- monoclinic O2 S3 Sb2 Sr2 (#12): DFT-r2SCAN Pugh's ratio B/G 1.99, longitudinal sound velocity 4.19 km s⁻¹, transverse speed of sound 2.30 km s⁻¹, average sound velocity 2.56 km s⁻¹, TD 272 K, minimum lattice thermal conductivity κ_min 0.62 W m-1 K-1
- monoclinic Au1 P1 Pt4 (#15): DFT-r2SCAN intensity reflection coefficient at 450 nm 49 %, intensity reflection coefficient at 550 nm 52 %, intensity reflection coefficient at 633 nm 54 %, intensity reflection coefficient at 650 nm 54 %
- monoclinic Fr2 Po3 Th1 (#12): r2SCAN+rVV10 electron occupation of the 6d subshell per thorium atom 2.3, Th 6d-band center vs. VBM (occupied states) -1.79 eV, electron occupation of the 5f subshell per thorium atom 0.6, Th 5f-band center vs. VBM (occupied states) -0.52 eV, electron occupation of the 6p subshell per polonium atom 4.7, Po 6p-band center vs. VBM (occupied states) -1.06 eV
- Li3CaCuN2 (Imma): DFT-r2SCAN density-of-states mass of conduction electrons 1.2 m_e, effective DOS Nc (T = 300 K) 3.2e+19 per cm³, energy difference between the first and second conduction bands 0.00 eV, effective mass of a hole (m*h) 1.5 m_e, density of states effective mass of holes 2.9 m_e, NV (300 K) 1.2e+20 per cm³
- orthorhombic Mo2 Rh1 Ti5 (#55): DFT-r2SCAN mean atoms-in-molecules (AIM) basin volume for Ti 11.2 Å³, mean atoms-in-molecules (AIM) basin volume for Mo 23.5 Å³, mean atoms-in-molecules (AIM) basin volume for Rh 23.8 Å³
- monoclinic C26H39Cl2N2O4Sc (#5): r2SCAN+rVV10 single-crystal elastic constant C11 16.5 GPa, single-crystal elastic constant C12 7.2 GPa, single-crystal elastic constant C13 10.6 GPa, single-crystal elastic constant C22 20.7 GPa, single-crystal elastic constant C23 7.5 GPa, single-crystal elastic constant C33 24.2 GPa
- tetragonal La2 Rh2 Sn1 (#127): DFT-r2SCAN EFG Vzz (La) -7.61 ×10²¹ V/m², La-site field-gradient asymmetry parameter 0.92, absolute value of eQV_zz/h at the lanthanum nucleus 37.9 MHz, highest pure quadrupole resonance frequency of lanthanum 7.39 MHz, EFG Vzz (Rh) 11.7 ×10²¹ V/m², Rh-site field-gradient asymmetry parameter 0.54
- rhombohedral Ag2 Au15 Ba2 (#166): DFT-r2SCAN volume 20.4 Å3/atom
- triclinic O13 Pb4 Ta2 Zr2 (#1): DFT-HSE06 calculated minimum direct band gap 3.42 eV, bandgap calculated with spin–orbit coupling (SOC) 2.73 eV, calculated min. direct gap (incl. SOC) 3.29 eV
- cubic B1 Ce1 Rh3 (#221): DFT-r2SCAN bare intraband plasma frequency ħω_p 2.14 eV, lowest-energy plasmon 7.70 eV, percentage of solar radiation absorbed by an opaque slab 47 %, visible light transmission (VLT) through a 10 nm film 16 %, average interband contribution to Im(ε) in the 800–2500 nm range 22
- Ac2GeI2 (P-3m1): r2SCAN+rVV10 calculated E_gap 0.61 eV
- rhombohedral Cu2 Mg1 Ru1 Y4 (#166): DFT-r2SCAN bare intraband plasma frequency ħω_p 4.07 eV, minimum Drude plasma frequency over polarization directions 3.95 eV, lowest-energy plasmon 12.17 eV, LSPR quality factor −ε′/ε″ (λ = 633 nm) 0.03, percentage of solar radiation absorbed by an opaque slab 43 %, visible light transmission (VLT) through a 10 nm film 31 %